Calculated properties

Compound & Case & Theory & Remark & Result \\
\hline
restructured model of amorphous Si$_{3}$N$_{4}$ containing NH$_{2}$ and NH & one impact of a neutral 5 eV Cl atom, incident along the normal, on a line that passes 1.12 Å from N 4.2 Å below the top and 0.41 Å from Si 5.2 Å below the top, slab at 0 K, depths below the host's highest atom, negative above it & r²SCAN molecular dynamics & one trajectory, not a mean; a learned potential made the glass & instantaneous depth of the bombarding particle 74.8 fs into the trajectory 2.80 angstrom; instantaneous depth of the bombarding particle 85.3 fs into the trajectory 3.13 angstrom; instantaneous depth of the bombarding particle 131.8 fs into the trajectory 3.05 angstrom; instantaneous depth of the bombarding particle 182.8 fs into the trajectory 1.96 angstrom; instantaneous depth of the bombarding particle 253.3 fs into the trajectory 0.31 angstrom; instantaneous depth of the bombarding particle 310.3 fs into the trajectory -0.72 angstrom \\
mixed H/F-terminated Si(111) obtained by exchanging 7.8 H per nm² for F on the fully H-capped top Si atoms & one impact of a neutral 50 eV Ar atom, incident along the normal, on a line that passes 1.72 Å from F 1.6 Å above the top and 1.72 Å from Si at the top, slab at 0 K, at the moment of the greatest force on the projectile & r²SCAN molecular dynamics & the slab is thin for this impact; one trajectory, not a mean & projectile depth below the topmost host atom (negative if above) -0.35 angstrom \\
fluorinated monoclinic HfO2(-111), with 18.3 F per nm² & one impact of a neutral 25 eV He atom, incident along the normal, on a line that passes 1.14 Å from F 1.0 Å above the top and 1.30 Å from Hf 0.5 Å below the top, slab at 0 K, at the moment of the greatest force on the projectile & r²SCAN molecular dynamics & the slab is thin for this impact; one trajectory, not a mean & projectile depth below the topmost host atom (negative if above) 4.47 angstrom \\
adsorbate-free MgO(100) & one impact of a neutral 15 eV Ar atom, incident along the normal, aimed at a point 0.1 Å from the highest Mg atom, on a line that passes 0.10 Å from Mg at the top and 0.09 Å from O 2.1 Å below the top, slab at 0 K, depths below the host's highest atom, negative above it & r²SCAN molecular dynamics & one trajectory, not a mean & instantaneous depth of the bombarding particle 97 fs into the trajectory -2.19 angstrom; instantaneous depth of the bombarding particle 115 fs into the trajectory -2.90 angstrom; instantaneous depth of the bombarding particle 130 fs into the trajectory -3.51 angstrom; instantaneous depth of the bombarding particle 145 fs into the trajectory -4.11 angstrom \\